compound & symmetry & system & method & remark & result \\
\hline
Li$_6$P$_2$SeTe$_7$ & Pm & - & r2SCAN & doubtful: the cell and its end members may not have kept one structure & ΔE$_{mix}$ vs. Pmn21 Li$_3$PSe$_4$ and Pmn21 Li$_3$PTe$_4$ 3.052 meV/atom \\
MoW3 & Fm-3m & - & SG4 & - & B$_0$ 316 GPa \\
BaInAlTe4 & P4/nbm & (100) surface, 12.8 Å film & HSE06 & - & electron affinity χ 3.96 eV \\
Al$_4$InN$_8$Ti$_3$ & P3m1 & - & r2SCAN & - & formation energy from the elements -1.29 eV per atom \\
BPd$_4$Pt$_2$ & Fddd & neutral point defect Va$_{\mathrm{Pd}}$, 28-atom cell, chemical potentials of the pure elements & r2SCAN & - & E$_f$ 1.23 eV \\
Cs$_2$MnSe$_2$ & Ibam & neutral point defect Va$_{\mathrm{Mn}}$, supercell of 30 atoms & r2SCAN & not the ground state & net spin magnetic moment per cell 23 μ_B; maximum local spin moment 4.408 μ_B \\
F$_8$MgSb$_2$ & C2/m & - & rVV10 & - & B$_0$ 50 GPa \\
Hf2VS4Te2 & C2/m & - & HSE06+D3(BJ) & doubtful & DOS within ~0.2 eV of E$_F$ 0.191 states/eV per atom \\
C$_3$Nb$_2$VW & R3m & - & HSEsol & - & DOS within ~0.4 eV of E$_F$ 0.271 states/eV per atom \\
Au$_3$Lu(100) slab & Pmmn & thickness t = 4.9 Å & PBEsol & - & DOS within ~0.2 eV of E$_F$ 0.307 states/eV per atom \\
In$_2$Ir$_2$La & I4/mmm & - & PET-MAD-S 1.6 (machine-learned potential) & - & arithmetic mean of the Voigt and Reuss shear moduli 21.88 GPa; Hill Young's modulus E$_H$ 61.64 GPa; stiffness matrix element C11 151.8 GPa; stiffness matrix element C12 77.08 GPa; stiffness matrix element C13 100.5 GPa; stiffness matrix element C33 159.4 GPa \\
Fe5Pt2PdNi2 & Pmmm & (110) surface, 4.3 Å film & HSE06 & doubtful: the cells may be in different spin or electronic states, so their differences needn't come from the stated change & magnetization M 1.92 Bohr magnetons per atom \\
As$_2$Ga$_5$In$_2$Sb$_5$ & Imm2 & neutral point defect Va$_{\mathrm{Ga}}$ (site 2 of 3), 28-atom cell, chemical potentials of the pure elements & SG4 & doubtful: it includes the strain energy of another functional's geometry & E$_f$ 2.45 eV \\
ClHNiO(11$\bar{2}$0) slab & P6$_3$mc & thickness t = 5.0 Å & r2SCAN & - & electron affinity χ 5.09 eV \\
Y5LuRu4Ni2 & I4/mmm & - & PET-OMat-S (machine-learned potential) & - & B$_0$ 100 GPa \\
Hf$_3$S$_8$Sn & P2/m & nanosheet, 1-layer slab & LDA & - & ionization potential (IP) 6.78 eV \\
CrW & Pm$\bar{3}$m & - & v2-sregTM & - & DOS within ~0.2 eV of E$_F$ 0.538 states/eV per atom; mean magnitude of the group velocity on the Fermi surface 4.580 10⁵ m/s \\
Se$_3$Ti$_2$ & R$\bar{3}$ & - & mBEEF & doubtful: it includes the strain energy of another functional's geometry & formation energy from the elements -1.19 eV per atom \\
S$_3$SeVW & P3m1 & neutral point defect Va$_{\mathrm{V}}$ (next to 3 S and 3 Se), supercell of 36 atoms & vdW-DF & doubtful: the cells may differ in a second way, such as a distortion that only some of them made, so their differences needn't come from the stated change & DOS within ~0.4 eV of E$_F$ 0.300 states/eV per atom; spin polarization near E$_F$ -3.67 %; net spin magnetic moment per cell 2.9 μ_B \\
CN$_2$NbZr$_2$ & P$\bar{3}$m1 & point defect Si$_{\mathrm{C}}$, 11.1% Si-doped & r2SCAN & - & DOS within ~0.4 eV of E$_F$ 0.316 states/eV per atom \\
Ti2SbTe2 & R-3m & sheet, 2 layers & r2SCAN+SOC & - & electron work function 4.79 eV \\
C$_3$N$_4$Nb$_6$Ta & Cm & point defect F$_{\mathrm{N}}$ (site 4 of 4), substituted fraction x = 1/12 & PBEsol & - & substitutional energy -0.26 eV \\
TiRu3Al2 & P4/mmm & neutral Ti-on-Al antisite, 24-atom cell, from the pure elements & rMS-RPBEl & doubtful: it includes the strain energy of another functional's geometry & E$_f$ -0.46 eV \\
Cl$_2$I$_4$Rb$_2$Zr(001) slab & C2/m & thickness t = 6.4 Å & sX-LDA & doubtful: it includes the strain energy of another functional's geometry & surface energy σ 0.06 J/m^2 \\
Al$_4$HfSc & F$\bar{4}$3m & neutral point defect Sc$_{\mathrm{Al}}$, 48-atom cell, chemical potentials of the pure elements & PET-OMat-S (machine-learned potential) & - & E$_f$ 1.31 eV \\
Pb$_3$SeSn$_3$Te$_5$ & P2/m & point defect Al$_{\mathrm{Pb}}$ (next to 6 Te), substituted fraction x = 1/6 & HSE06 & - & theoretical E$_{LUMO}$ − E$_{HOMO}$ 0.000 eV \\
sodium tetrahydroborate(001) slab & P4$_2$/nmc & thickness t = 11.6 Å & r2SCAN & - & ionization potential (IP) 7.10 eV \\
OSi$_{10}$Sr$_{10}$ & C2/m & neutral point defect N$_{\mathrm{i}}$, 42-atom cell, chemical potentials of the pure elements & PBEsol & - & E$_f$ -1.12 eV \\
As$_3$CuGe$_2$ & Cm & point defect S$_{\mathrm{As}}$ (next to 2 Cu and 2 Ge), substituted fraction x = 1/15 & vdW-DF3-opt1 & doubtful: it includes the strain energy of another functional's geometry & substitutional energy -0.42 eV \\
Ni$_3$Ti$_5$(110) slab & P4/mmm & thickness t = 4.2 Å & HISS & - & electron work function 3.96 eV \\
Al$_3$Ru$_2$ & I4/mmm & point defect Cu$_{\mathrm{Al}}$ (next to 6 Al and 8 Ru), substituted fraction x = 1/15 & PBEsol+DMFT & - & long-time d-shell moment in the paramagnet (maximum over sites) 0.014 μ_B; maximum instantaneous local moment of a d shell 1.382 μ_B \\
Cu$_2$MgPd$_3$ & P$\bar{3}$m1 & - & r2SCAN & - & DOS within ~0.2 eV of E$_F$ 0.202 states/eV per atom \\